DFT results

h-BN (space group P63/mmc), vacancy of N next to interstitial H, at the measured lattice, charge 0, atom: B with 1 H at 1.18 Å and 2 N at 1.43 Å, 1.2 Å from the defect by PBEsol ΔSCF on r²SCAN geometries (remark: such values missed their lab check, which had only other elements) => B 1s core-level binding energy shift from the defect-free crystal -0.67 eV